{"formula": "reaction Ir(cod)(Cp)* + O* → Ir(cyclo[CCH2CH2CHCHCH2CH2CH])(Cp)* + OH* on Ir(111)", "case": "cod: 1,5-cyclooctadiene", "xc": "r²SCAN+rVV10//rev-vdW-DF2", "remark": "the same calculation in rev-vdW-DF2 missed its lab check; a lower path, on which other bonds change too, may exist", "activation energy E_a (reference: reactants adsorbed separately) [eV]": 0.73}
{"formula": "a-In-Ga-O (cation ratio In:Ga = 3:1)", "case": "In atom (bonded to 6 O; 2.56 Å from the defect) at interstitial H (charge +1; as a hydroxyl; nearest metals In at 2.6 Å, In at 2.7 Å, In at 2.8 Å, Ga at 2.9 Å and In at 3.5 Å)", "xc": "r²SCAN", "remark": "such values missed their lab check, which had only other elements; a learned potential made the glass", "C_Q (e²qQ/h) of ¹¹⁵In [MHz]": 170, "electric-field-gradient (EFG) asymmetry η": 0.58}
{"formula": "gaseous ZnMe2(SMe2)", "case": "name: (dimethyl sulfide)dimethylzinc", "xc": "ωB97M-V//ωB97X-D3(BJ)", "E(cation, optimized) − E(cation, neutral geometry) [eV]": -0.95}
{"formula": "gas-phase dissociative electron attachment e⁻ + Ni(acac) → Ni + acac⁻", "case": "acac: acetylacetonato", "xc": "PBE0-D3(BJ)//ωB97X-D3(BJ)", "remark": "not checked against measurements", "reaction threshold energy from thermochemistry at 0 K [eV]": 1.22}
{"formula": "gas-phase RhCl3···AlI3 adduct formed prior to ligand exchange to RhCl2I and AlClI2", "case": "spin multiplicity 1", "xc": "PW6B95-D3(BJ)//ωB97X-D3(BJ)", "remark": "not checked against measurements; a ground state's spin is unsure", "H_rel (298 K, separated reactants as zero) [kJ mol⁻¹]": -46.8}
{"formula": "gas-phase reaction Mo(CO)5(SMe2) → Mo(CO)5 + Me2S", "xc": "PBE0-D3(BJ)", "Mo-S internuclear distance to the outgoing ligand in the undissociated reactant [Å]": 2.556, "total Mayer-Wiberg bond order to the leaving ligand": 0.35, "relaxed force constant of the bond that breaks [N/m]": 97, "total Bader charge of the departing ligand in the reactant complex [e]": 0.10, "vertical electronic dissociation energy (unrelaxed fragments) [kJ mol⁻¹]": 149}
{"formula": "gas-phase dissociative ionization e⁻ + AsH2Ph → AsHPh + H⁺ + 2 e⁻", "xc": "PBE0-D3(BJ)//ωB97X-D3(BJ)", "remark": "not checked against measurements", "reaction threshold energy from thermochemistry at 0 K [eV]": 16.48}
{"formula": "amorphous phase of In-Ga-Zn-O with 10:1:1 cation stoichiometry", "case": "In atom (bonded to 7 O at 2.09 to 2.58 Å), no defects, quench #3", "xc": "r²SCAN with semicore states", "remark": "such values missed their lab check, which had only other elements; a learned potential made the glass", "C_Q (e²qQ/h) of ¹¹⁵In [MHz]": -236}
{"formula": "monoclinic HfO2", "sg": "No. 14", "case": "N_{O} defect, O site type: 3 × Hf at mean 2.08 Å, spin polarization 1 μB at q = +2 and 0 μB at q = +1, metastable minimum used for q = +1", "xc": "HSE", "remark": "it has rearranged away from the named sites; one charge is never the lowest (negative U); the host also self-traps holes; such barriers missed their lab check, and real ones can be far lower", "Marcus-theory energy barrier to hole capture, initial charge +1 [eV]": 0.05}
{"formula": "Na adatom on free-standing monolayer phosphorene", "xc": "rev-vdW-DF2", "remark": "depends on the cell's size; such values missed their lab check", "(+1/0) thermodynamic transition level above the valence band edge [eV]": 0.33, "(+1/0) thermodynamic transition level below the conduction band edge [eV]": 0.45, "vacuum-referenced (+1/0) charge transition level [eV]": -4.83}
{"formula": "gas-phase reaction Mo(MeCp)(CO)2(NO) + Si(OH)4 → Mo(OSi(OH)3)(CO)2(NO) + MeCpH", "case": "second reactant: a molecular model of a silanol, in a model with no Si-H; surface modeled: silica; MeCpH: 1-methylcyclopentadiene", "xc": "transition-state theory with Eckart tunneling on ωB97M-V//ωB97X-D3(BJ)", "remark": "not checked against measurements; another of the model's groups binds in the highest saddle, which may lie too low; part of the path wasn't followed, so the barrier may be higher", "log10(k_∞/k_coll) at 100 °C": -22.5, "log10(k_∞/k_coll) at 200 °C": -19.3, "log10(k_∞/k_coll) at 300 °C": -17.1, "log10(k_∞/k_coll) at 400 °C": -15.6}
{"formula": "e + CoCl2(PH3) → Cl + CoCl(PH3)+ + 2e (dissociative ionization, gas phase)", "xc": "ωB97M-V//ωB97X-D3(BJ)", "remark": "not checked against measurements", "reaction threshold energy from thermochemistry at 0 K [eV]": 11.12}
{"formula": "gaseous SiHMe2", "case": "name: hydridodimethylsilicon", "xc": "binary-encounter-Bethe (BEB) theory on Hartree-Fock orbitals with an ωB97M-V threshold", "remark": "not checked against measurements", "electron-impact total ionization cross section (TICS) at 8 eV [Å²]": 0.0901, "electron-impact total ionization cross section (TICS) at 10 eV [Å²]": 0.482, "electron-impact total ionization cross section (TICS) at 12 eV [Å²]": 0.820, "electron-impact total ionization cross section (TICS) at 15 eV [Å²]": 1.76, "electron-impact total ionization cross section (TICS) at 20 eV [Å²]": 4.10, "electron-impact total ionization cross section (TICS) at 30 eV [Å²]": 7.28}
{"formula": "amorphous Al2O3 with 7.2 F per nm²", "case": "C atom (bonded to 3 H and C; C-C 1.54 Å; one of 2 alike) of intact adsorbed AlEt3, coverage 0.90 per nm²", "xc": "r²SCAN ΔSCF on r²SCAN+rVV10 geometries", "remark": "not checked against measurements; one small patch, and a learned potential made the glass; the surface is metastable, as it has a lower form; partly dissociated, with a bond stretched by over 18%; a bond of the surface opens", "ΔE_B(C 1s) relative to C bound to 3 H and C in the free Al(C2H5)3 molecule [eV]": 0.00, "initial-state part of the C 1s shift (relative to C bonded to 3 H and C in gaseous AlEt3) [eV]": 0.72, "final-state (screening) part of the C 1s shift (relative to C bonded to 3 H and C in gaseous AlEt3) [eV]": -0.72}
{"formula": "Nb", "sg": "No. 229", "case": "unsupported 0.48-nm-thick nanosheet with (111) faces, made, 5 monolayers, 300 K, transport along [1-21]", "xc": "r²SCAN", "remark": "not checked against measurements", "width-normalised ballistic conductance for a chemical potential shift of -0.2 eV [G₀/nm]": 3.97, "width-normalised ballistic conductance for a chemical potential shift of -0.1 eV [G₀/nm]": 3.66, "width-normalised ballistic conductance for a chemical potential shift of +0.1 eV [G₀/nm]": 3.98, "width-normalised ballistic conductance for a chemical potential shift of +0.2 eV [G₀/nm]": 4.45}
{"formula": "dried amorphous SiO2, with strained, exposed Si and 1.4 free OH per nm²", "case": "Al atom (bonded to O and 2 C, and to O of the surface) of intact adsorbed AlMe2(OiPr), coverage 0.69 per nm²", "xc": "HSE06 ΔSCF on r²SCAN+rVV10 geometries", "remark": "not checked against measurements; one small patch, and a learned potential made the glass; the surface is metastable, as it has a lower form; at best metastable, as a reacted form is lower", "Al 2p3/2 BE shift from Al coordinated to O and 2 C in dimethylaluminum isopropoxide (DMAI) vapor [eV]": 0.36}
{"formula": "two-atom system of uncharged O and Cr in free space", "case": "energetically most favorable electronic state identified", "xc": "scalar-relativistic r²SCAN", "ΔE from the lowest to the next-lowest electronic configuration found at R = 0.4 Å [eV]": 0.51, "ΔE from the lowest to the next-lowest electronic configuration found at R = 0.45 Å [eV]": 0.30, "ΔE from the lowest to the next-lowest electronic configuration found at R = 0.5 Å [eV]": 0.96, "ΔE from the lowest to the next-lowest electronic configuration found at R = 0.6 Å [eV]": 0.50, "ΔE from the lowest to the next-lowest electronic configuration found at R = 0.7 Å [eV]": 0.80, "ΔE from the lowest to the next-lowest electronic configuration found at R = 0.8 Å [eV]": 0.96}
{"formula": "aqueous conversion of [Cu(C2H3O2)(H2O)] (linear, singlet, ligand bound by 1 carboxyl O) to [Cu(C2H3O2)(H2O)2] (T-shaped, singlet, ligand bound by 1 carboxyl O)", "case": "balanced by liquid water; ligand, in any protonation state: acetate", "xc": "ωB97M-V/SMD//B3LYP-D4 with 12 explicit outer waters and a learned potential's vibrations", "remark": "not checked against measurements; unsure by about 10 kJ/mol", "standard Gibbs free energy change at 25 °C [kJ mol⁻¹]": 5.0}
{"formula": "InGaZnO4 (R3m) containing 1.4×10²¹ cm⁻³ of Ca_Zn defects (11.1% of Zn sites)", "case": "crystal with separate Ga and Zn layers, neutral dopants in a periodic supercell, undoped r2SCAN lattice parameters, without SOC", "xc": "TASK on r²SCAN geometries", "remark": "not checked against measurements", "free carriers per dopant in the host bands": 0.00}
{"formula": "stepped Rh(211) with one Rh atom at a depth of 0.7 Å replaced by Sn", "xc": "RPBE on rescaled rev-vdW-DF2 geometries", "remark": "the same calculation in rev-vdW-DF2 missed its lab check on pure metals", "impurity formation energy E_form for Sn in place of Rh, relative to the elemental solids α-Sn and Rh [eV]": -1.82, "segregation energy relative to the equivalent site 4.5 Å below the surface (negative if this site is favored) [eV]": -1.48}
{"formula": "bare Ru(0001)", "case": "Cl atom (bonded to 3 Ru of the surface) of reacted SiMeCl3 (split into CH3Cl2Si (on Ru) and Cl (on Ru)), coverage 0.99 per nm²", "xc": "r²SCAN on r²SCAN+rVV10 geometries", "remark": "other products may be lower", "ground-state Bader charge of Cl [e]": -0.49, "Bader charge of Cl with the core hole (hole charge included) [e]": -0.04, "Bader electrons gained by the adsorbate upon core-hole creation (overestimates the charge transfer)": 0.61}
{"formula": "underdense amorphous InGaZnO4 of density 5.53 g/cm³", "case": "Zn atom (bonded to 4 O; 3.41 Å from the defect) at interstitial H (charge -1; as H on metal; nearest metals Zn at 1.6 Å, Zn at 1.7 Å, In at 3.2 Å, In at 3.4 Å and Zn at 3.4 Å)", "xc": "LAK on r²SCAN geometries", "remark": "such values missed their lab check; a learned potential made the glass; usually not the lowest form at this charge", "nuclear quadrupole coupling constant C_Q of ⁶⁷Zn [MHz]": -17.2}
{"formula": "tantalum at the coincidence-lattice interface between Ru(0001) and the O-terminated (0001) face of α-quartz SiO2", "case": "A = 0.82 nm² per solute, coincidence lattice of 13:4 surface meshes, azimuthal rotation 13.9°, SiO2 strained by -0.9% and -0.9%", "xc": "GGA-PBEsol", "remark": "the same calculation in r2SCAN missed its lab check; an idealized interface, with no sites tried inside the SiO2; a lower, rearranged form isn't counted; the fracture surfaces are metastable; the bare oxygen-rich face may have a lower form", "effect of solute on work of separation, per solute atom, Rice-Wang (positive = cohesion-enhancing, negative = embrittling), Ru-side fracture surface carrying the solute [eV]": 1.72}
{"formula": "TaSi2", "sg": "No. 180", "case": "Hf replacing Ta at a stacking fault with (0001) fault plane, displacement vector 1/6[2-1-10]", "xc": "PBEsol on r²SCAN geometries", "remark": "not checked against measurements", "segregation energy at the site closest to the fault plane (negative = bound) [eV]": 0.023}